DFT results

MgO4SnZn2 (P3m1) by GGA-PBEsol → volume 13 Å³/atom
NiTaV (Amm2) by GGA-PBE → lattice constant a 8.063 Å, lattice constant b 4.902 Å, lattice constant c 8.494 Å
AgBrILi (R3m) by PBE+D3(BJ) → hole mass (harmonic mean over directions) 0.854 m_e
Rb2CaHfSe4 (C2/m) by GGA-PBE → theoretical smallest direct gap 1.095 eV
wurtzite magnesium telluride, (10-10) in-plane biaxial strain of +3%, no out-of-plane cell relaxation by GGA-PBEsol → theoretical band gap 1.9 eV; vs measured: unstrained MgTe (β, wurtzite, P63mc): band gap 3.49 eV (direct)
BaO8P2W (C2/m) by MACE-MPA-0 (machine-learned potential) → volume 15 Å³/atom
SnZnSSe (P-6m2) by LDA → theoretical smallest direct gap 1.375 eV
Ho3Ni6Si2 (Im-3m) by GGA-PBE → energy of formation -0.7 eV/atom